Calculated properties

Compound & Space group & Theory & Remark & Result & measured \\
\hline
F18 Na5 Ni3 & C2 & DFT-HSE06 & - & computed band gap E_g 2.50 eV & - \\
Na1 O6 Os2 & P2_1/m & DFT-r2SCAN & - & crystal density 7.56 g/cm^3; E_compound − E_competing phases 27 meV/atom; cohesive energy per atom 5.07 eV per atom; density of states at the Fermi energy 0.52 per eV per atom & - \\
I2 In2 Mg1 Te2 & P3m1 & r2SCAN+rVV10 & - & formation energy -0.77 eV per atom & - \\
Bi3 Ni2 O9 Ta1 & P-3m1 & r2SCAN+U & - & crystal density 9.43 g/cm^3; E_compound − E_competing phases 206 meV/atom & - \\
As2 Cs1 F7 & P-1 & DFT-r2SCAN & - & magnetization M 0.00 Bohr magnetons per atom & - \\
Al1 Ca1 O4 Y1 & I4mm & G0W0 with the Bethe-Salpeter equation (from r2SCAN) & estimated for the indirect exciton, with the direct one at 6.21 eV & computed optical energy gap from BSE on top of G0W0 5.58 eV & - \\
Cs3 O8 Ta1 & I-42m & DFT-r2SCAN & - & computed band gap E_g 3.90 eV & - \\
Nb & - & DFT-PBE & - & formation energy 0.00 eV per atom & - \\
CsMnCl3 & R-3m & r2SCAN+U+rVV10 & - & crystal density 3.55 g/cm^3; E_compound − E_competing phases -23 meV/atom & density = 3.49 g/cm³ (CsMnCl3 I (rhombohedral, 9-layer), X-ray density) \\
Ag2 Ge1 Ra1 S4 & I-42m & DFT-HSE06 & - & computed direct band gap 2.38 eV & - \\
Be1 Cu1 Sc1 Te3 & R3m & DFT-r2SCAN & - & crystal density 5.56 g/cm^3; E_compound − E_competing phases 40 meV/atom; cohesive energy per atom 3.82 eV per atom & - \\
Ga1 Mg1 Sc1 & P-62m & DFT-r2SCAN & - & volume 20.6 Å3/atom & - \\
Co2 Ni1 Y1 & R-3m & DFT-r2SCAN & - & site magnetic moment (max.) 1.66 Bohr magnetons; saturation magnetic polarisation J_s 0.00 T; Fermi-level spin polarization magnitude 0.0 %; energy of the lowest non-ferromagnetic order relative to the ferromagnetic state -18 meV per magnetic atom & - \\
Li5 P1 Se1 & R3m & DFT-r2SCAN & - & formation energy -1.03 eV per atom & - \\
CsAu3O2 & Cmcm & r2SCAN+rVV10 & - & crystal density 9.51 g/cm^3; cohesive energy per atom 3.40 eV per atom & - \\
Cs2CoAuF6 & I4/mmm & r2SCAN+U & - & computed direct band gap 1.22 eV & - \\